Calculated properties

TcGaSrO₅ (C2/c, #15) by DFT-r2SCAN -> net magnetization 0.00 μB/atom